DFT results

We ran DFT (r2SCAN) on InGa3AsSb3 [Cm] (at 3 GPa) and found that its average volume per atom is 22 Å3/atom.

We ran MS-B86bl on cubic Ca1 Mg3 [Fm-3m, No. 225] (with the lattice vectors of Mg3La) and found that its computed bandgap is 0.0 eV.

We ran DFT (r2SCAN) on trigonal Cs6 S1 Se1 Te2 [P3, No. 143] (with the lattice vectors of Fr6Te2SeS) (remark: without LO-TO splitting) and found that its highest phonon wavenumber at q = 0 (without LO–TO splitting) is 364 cm-1.

When tetragonal B1 Cu2 In1 Se4 [I-4, No. 82] is calculated with DFT (r2SCAN), the average volume per atom is 21 Å3/atom.